Simulation summary

crystal & space group & functional & remark & ΔH$_{mix}$ relative to CuZn (Pm$\bar{3}$m) and AuZn (Pm$\bar{3}$m) [meV/atom] \\
\hline
Heusler CuAuZn$_{2}$ & Fm$\bar{3}$m & GGA-PBEsol & doubtful: it includes the strain energy of another functional's geometry & 6.613 \\